Computed values

According to DFT-PBEsol, a neutral Ta interstitial in Ag3TaSe2Te2 (Cmm2) (32-atom cell) has a net spin moment of the cell of 3 μB and a largest spin moment on one atom of 0.869 μB.

According to DFT-PBEsol, a neutral lanthanum monovacancy in lanthanum yttrium scandium oxide LaYSc2O6 (Pmn21, #31) (40-site supercell) has a net spin moment of the cell of 3 μB and a largest spin moment on one atom of 0.364 μB.

According to DFT-r2SCAN, Ti substituting for Pb in rock-salt PbSe (Fm-3m) (1 in 16) (remark: doubtful: the moment doesn't fit the electron count, so bands are partly filled on this k-mesh) has a net spin moment of the cell of 1.623 μB and a largest spin moment on one atom of 1.366 μB.

At the PBEsol+U level, a substitutional zirconium impurity at the vanadium site in scandium vanadium aluminum oxide Sc2VAlO6 (R3, #146) (on 1 of 4 sublattice sites) shows a net spin moment of the cell of 7 μB and a largest spin moment on one atom of 2.089 μB.

At the LDA+SOC level, Ti substituting for Ca in Ca3Bi2Sb (P63/mcm) (16.7% Ti) (remark: doubtful: the moment doesn't fit the electron count, so bands are partly filled on this k-mesh) shows a net spin moment of the cell of 0.515 μB, a largest spin moment on one atom of 0.395 μB and a largest orbital moment on one atom, in size of 0.013 μB.

At the SCAN0 level, Si substituting for As in BaCaAs2 (P-6m2) (1 in 16) shows a net spin moment of the cell of 1 μB and a largest spin moment on one atom of 0.172 μB.

At the DFT (LDA) level, Sb substituting for Zn (site 2 of 2) in HZn2PO5 (P-1) (12.5% Sb) shows a net spin moment of the cell of 1 μB and a largest spin moment on one atom of 0.827 μB.

According to mBEEF, a substitutional manganese impurity at the silicon site (site 1 of 7) in 21R-SiC (R3m, #160) (with 14.3% manganese) has a net spin moment of the cell of 2.951 μB and a largest spin moment on one atom of 3.042 μB.

According to TM, a substitutional indium impurity at the chromium site in chromium manganese oxide CrMnO4 (Cmcm, #63) (on 1 of 6 sublattice sites) (remark: not the ground state) has a net spin moment of the cell of 27 μB and a largest spin moment on one atom of 3.851 μB.

According to DFT (LDA), a neutral sulfur monovacancy (site 1 of 2) in titanium sulfide TiS2 (I4/m, #87) (36-site supercell) (remark: doubtful: the moment doesn't fit the electron count, so bands are partly filled on this k-mesh) has a net spin moment of the cell of 0.821 μB and a largest spin moment on one atom of 0.397 μB.

At the DFT-r2SCAN level, Ti substituting for Sc in Sc2Mn2O7 (Fd-3m) (1 in 8) shows a net spin moment of the cell of 25 μB and a largest spin moment on one atom of 2.860 μB.

According to DFT-PBEsol, a substitutional titanium impurity at the aluminum site in strontium aluminum phosphide Sr3Al2P4 (C2/c, #15) (with 12.5% titanium) has a net spin moment of the cell of 1 μB and a largest spin moment on one atom of 0.452 μB.

At the DFT-r2SCAN level, neutral antisite iron on the calcium sublattice in calcium iron tantalum oxide CaFeTaO5 (C2/c, #15) (32-site supercell) shows a net spin moment of the cell of 4 μB, a largest spin moment on one atom of 3.992 μB and a median energy of the optical transitions of 5.695 eV.

At the DFT-r2SCAN level, a substitutional nickel impurity at the germanium site in scheelite-type ZrGeO4 (on 1 of 4 sublattice sites) shows a net spin moment of the cell of 4 μB and a largest spin moment on one atom of 2.090 μB.

According to r2SCAN+D3(BJ)-ATM, neutral antisite arsenic on the zinc sublattice in La2CdZnAs2O2 (P-4m2, #115) (32-site supercell) (remark: doubtful: the moment doesn't fit the electron count, so bands are partly filled on this k-mesh) has a net spin moment of the cell of 0.778 μB and a largest spin moment on one atom of 0.247 μB.

According to DFT-r2SCAN, Bi substituting for Mn in CsMnCl3 (Pm-3m) (1 in 8) has a net spin moment of the cell of 4 μB and a largest spin moment on one atom of 4.554 μB.

According to BEEF-vdW, a substitutional silicon impurity at the phosphorus site (next to 4 Al) in In3Al3P2As4 (P3m1, #156) (on 1 of 6 sublattice sites) (remark: doubtful) has a net spin moment of the cell of 0.284 μB and a largest spin moment on one atom of 0.022 μB.

At the DFT-r2SCAN level, a neutral yttrium monovacancy in yttrium tungsten nitride YWN3 (R3c, #161) (40-site supercell) shows a net spin moment of the cell of 3 μB and a largest spin moment on one atom of 0.418 μB.

According to AM05, a substitutional bismuth impurity at the zinc site in zinc nitride ZnN6 (C2, #5) (on 1 of 6 sublattice sites) has a net spin moment of the cell of 0.999 μB and a largest spin moment on one atom of 0.511 μB.

According to DFT (LDA), Sn substituting for Al in YSc2AlO6 (R3) (1 in 4) has a net spin moment of the cell of 1 μB and a largest spin moment on one atom of 0.587 μB.

According to LDA+U, a substitutional manganese impurity at the cobalt site in TlCoB2O6 (R-3, #148) (on 1 of 4 sublattice sites) (remark: doubtful: the cells may be in different spin or electronic states, so their differences needn't come from the stated change) has a net spin moment of the cell of 14 μB and a largest spin moment on one atom of 3.027 μB.

At the DFT-PBEsol level, a substitutional antimony impurity at the molybdenum site in wolframite-type MgMoO4 (P2/c, #13) (on 1 of 4 sublattice sites) shows a net spin moment of the cell of 1 μB and a largest spin moment on one atom of 0.216 μB.

At the r2SCAN+D4 level, a substitutional indium impurity at the zinc site in francium zinc arsenide FrZnAs (P63/mmc, #194) (on 1 of 8 sublattice sites) (remark: doubtful) shows a net spin moment of the cell of 0.222 μB and a largest spin moment on one atom of 0.028 μB.

At the r2SCAN+rVV10 level, a neutral C vacancy in CdNiC2O6 (R-3) (40-atom cell) (remark: doubtful: the run may have ended in a false, metastable or unconverged electronic or spin state) shows a net spin moment of the cell of 12 μB and a largest spin moment on one atom of 1.869 μB.